{"formula": "alpha-cristobalite SiO2 (101) surface carrying 4.9 × 10¹⁴ single silanols/cm²", "case": "band of the O-H stretch of weakly hydrogen-bonded OH bonded to Si (the higher in wavenumber of 2 such; one mode per cell) at the reacting site after the step O-Hf(C5H5)(OH)2* + H2O → O-Hf(OH)3* + CpH (earlier: HfCp(NMe2)3 binds at O-H and loses NMe2 as HNMe2, then H2O replaces the grafted group's NMe2 with OH, releasing HNMe2 (twice)), 1.6 nm² cell", "xc": "PBEsol", "remark": "the product may have lower forms", "mean length of the stretching bonds [Å]": 0.978}
{"formula": "amorphous In-Ga-Zn oxide (In:Ga:Zn = 1:3:6)", "case": "In atom (bonded to 5 O; 3.72 Å from the defect) at interstitial H (charge -1; as H on metal; nearest metals Zn at 1.6 Å, Zn at 1.8 Å, Ga at 2.5 Å, Zn at 3.1 Å and In at 3.2 Å)", "xc": "r²SCAN", "remark": "not checked against measurements; a learned potential made the glass; usually not the lowest form at this charge; without the cell's charged background, about 0.2 eV higher per unit of positive charge; with the core hole its sign may differ", "initial-state In 1s binding-energy shift (relative to its element's mean in the defect-free film) [eV]": -0.02, "initial-state In 1s binding-energy shift (relative to the same atom without the defect) [eV]": 0.04}
{"formula": "a-GaZnO (Ga:Zn = 1:1)", "case": "O atom (bonded to 1 Ga and 2 Zn; to 1 Ga and 3 Zn without the defect; 2.84 Å from the defect) at an O vacancy holding two H (charge +2; as one H on metal and a hydroxyl; the missing O was bonded to 2 Ga and 1 Zn; nearest metals Ga at 1.8 Å, Zn at 2.2 Å, Ga at 2.9 Å, Zn at 3.1 Å and Ga at 3.2 Å)", "xc": "r²SCAN", "remark": "not checked against measurements; a learned potential made the glass; without the cell's charged background, about 0.2 eV higher per unit of positive charge; with the core hole its sign may differ", "initial-state O 1s binding-energy shift (relative to its element's mean in the defect-free film) [eV]": -0.33, "initial-state O 1s binding-energy shift (relative to the same atom without the defect) [eV]": -0.05}
{"formula": "an N dangling bond (backed by two Si) with added H near the interface of Si3N4 on the polar faces of Al0.25Ga0.75N", "case": "4.6 Å into the amorphous Si3N4 from interface 2, the N face, (000-1), of Al0.25Ga0.75N against Si3N4", "xc": "HSE06", "remark": "one site in one model; a lower structure may be missing; not checked against measurements", "binding energy (positive if bound) relative to a free H atom (charge 0 before and after) [eV]": 4.74, "binding energy (positive if bound) relative to a free H atom (Fermi level at mid-gap of Al0.25Ga0.75N) [eV]": 4.47, "binding energy (positive if bound) relative to a free H atom (Fermi level at the CBM of Al0.25Ga0.75N) [eV]": 2.61}
{"formula": "m-ZrO2", "case": "pair made of a hafnium dopant on a zirconium site and the oxygen self-interstitial, charge -1, spin 1/2, about C1 symmetry, nucleus: Hf with 7 O at 2.05 to 2.26 Å, part of the defect, 3.23 Å from the atom with the most spin", "xc": "DD-PBE0 on HSE06 geometries", "remark": "this charge is never the stable one; the isotropic part lacks core polarization", "isotropic ¹⁷⁷Hf hyperfine coupling a [MHz]": -10.2, "axial ¹⁷⁷Hf hyperfine coupling b (A∥ = a + 2b) [MHz]": -0.37}
{"formula": "an In dangling bond (backed by two As and one O) with added H near the interface of Al2O3 on In-terminated InAs(001)", "case": "0.5 Å into the InAs from interface 2, the lower cation-terminated (001) face of InAs against Al2O3", "xc": "HISS", "remark": "one site in one model; a nearby site is lower; a lower state of another sort isn't counted; a lower structure may be missing; not checked against measurements", "binding energy (positive if bound) relative to a free H atom (Fermi level at the VBM of InAs) [eV]": 1.41, "binding energy (positive if bound) relative to a free H atom (Fermi level at mid-gap of InAs) [eV]": 1.69, "binding energy (positive if bound) relative to a free H atom (Fermi level at the CBM of InAs) [eV]": 1.96}
{"formula": "Ir", "sg": "Fm-3m", "case": "cleavage along a (111) plane doped with Pt at Ir sites, 3.91 Pt per nm² or 1 per 4 primitive cells of the plane, neutral cell, cut between atomic planes 2.22 Å apart", "xc": "r²SCAN", "remark": "this method missed its lab check", "change in the relaxed work of separation per Pt atom (its segregation energy from the crystal to the new surface, negative if it embrittles) [eV]": -0.59, "relative change in the relaxed work of separation (from the pure crystal's) [%]": -7.3}
{"formula": "wurtzite AlN", "sg": "P63mc", "case": "Co on Al's site, net spin 4 μB at charge 0 and 3 μB at charge -1", "xc": "HSE06", "remark": "such barriers missed their lab check, and real ones can be far lower", "Marcus capture barrier (hole capture at charge -1) [eV]": 0.79}
{"formula": "Si2H6* + F* → SiH3SiH2* + HF* over Mo(321) at an F precoverage of 10.8 per nm²", "case": "1.11 nm² cell", "xc": "r2SCAN+rVV10//rev-vdW-DF2", "remark": "the same calculation in rev-vdW-DF2 missed its lab check on clean surfaces' barriers; an adsorbed state may be short-lived; the barrier may be far too high, as the path may not begin at the reactant's lowest pose", "reverse activation barrier from the separately adsorbed products [eV]": 1.62}
{"formula": "non-crystalline InGaZnO4 formed by cooling at 270 kelvin per picosecond", "case": "O atom (neighbours Zn at 1.92 Å (which has 4 O), Zn at 2.08 Å (4 O), In at 2.16 Å (5 O), In at 2.28 Å (5 O); 3.24 Å from the defect) at an O vacancy (charge +2; the missing O was bonded to 1 In, 1 Ga and 1 Zn; nearest metals In at 2.6 Å, Zn at 2.7 Å, Zn at 2.8 Å, Ga at 2.9 Å and In at 3.1 Å), 1 eV broadening, energy scale calibrated to ZnO's measured peak", "xc": "r2SCAN with half a core hole", "remark": "such values missed their lab check; a learned potential made the glass; includes a lasting rearrangement of the glass", "onset of the O K-edge absorption (where the cross-section reaches 0.25 Mb) [eV]": 531.47, "centroid of the O K-edge absorption (over 528 to 548 eV) [eV]": 538.60, "peak energy of the O K-edge absorption (1st of 4 peaks) [eV]": 534.9, "peak energy of the O K-edge absorption (2nd of 4 peaks) [eV]": 537.6, "peak energy of the O K-edge absorption (3rd of 4 peaks) [eV]": 542.7, "peak energy of the O K-edge absorption (4th of 4 peaks) [eV]": 545.7}
{"formula": "Si", "sg": "Fd-3m", "case": "substitutional Ni on the Si site at the core of a vacancy-type Frank partial, Burgers vector 1/3⟨111⟩, line along ⟨110⟩, fault plane (111), core structure: 5/7 ring, with every atom fourfold, one defect per 15.4 Å of line", "xc": "HSE06 on r2SCAN geometries", "remark": "the same calculation in r2SCAN missed its lab check", "binding energy to the dislocation (positive if they attract, Fermi level at mid-gap, charge 0 at the core and -1 in the bulk) [eV]": 2.16, "binding energy to the dislocation (positive if they attract, charge 0) [eV]": 2.16, "binding energy to the dislocation (positive if they attract, charge -1) [eV]": 1.87}
{"formula": "F occupying the oxygen site in amorphous 2:2:1 In-Ga-Zn oxide", "case": "at an O site originally bonded to In at 2.10 Å, In at 2.11 Å, In at 2.16 Å, In at 2.65 Å, Fermi level at the conduction band minimum, against ½F2 and ½O2", "xc": "HSE06 (relaxed in HSE06)", "remark": "a learned potential made the glass; not checked against measurements; one site in one model", "formation energy (charge +1) [eV]": -0.89}
{"formula": "the reaction 9 Mo2N(s) + (CH3)3CNH2(g) → 4 Mo2C(s) + 10 MoN(s) + 11/2 H2(g)", "xc": "optB88-vdW//rev-vdW-DF2", "remark": "not checked against measurements", "electronic reaction energy [eV]": -1.09, "reaction free energy with each gas at 1 bar (200 °C) [eV]": -4.17, "reaction free energy with each gas at 1 bar (300 °C) [eV]": -4.56, "reaction free energy with each gas at 1 bar (400 °C) [eV]": -4.95}
{"formula": "a-InGaO (In:Ga = 2:1)", "case": "O atom (bonded to 3 In and 1 Ga; 3.25 Å from the defect) at an O vacancy (charge 0; the missing O was bonded to 2 In and 2 Ga; nearest metals In at 1.8 Å, Ga at 1.8 Å, In at 2.1 Å, Ga at 2.3 Å and Ga at 3.7 Å)", "xc": "r²SCAN", "remark": "not checked against measurements; a learned potential made the glass; with the core hole its sign may differ", "initial-state O 1s binding-energy shift (relative to its element's mean in the defect-free film) [eV]": 0.42, "initial-state O 1s binding-energy shift (relative to the same atom without the defect) [eV]": -0.10}
{"formula": "interstitial Al inside the layer in free-standing monolayer 2H-WS2", "xc": "r2SCAN+rVV10", "remark": "the same atoms are lower as another defect; not checked against measurements", "binding energy of the free neutral atom to the sheet (positive if bound) [eV]": -1.59}
{"formula": "ZnTe", "sg": "F-43m", "case": "in shear on (111) along [-1-12], other stresses relaxed", "xc": "HSE06 on r2SCAN geometries", "remark": "on a coarse k-mesh that may miss the band edges", "band gap (at r2SCAN's highest stress) [eV]": 0.71}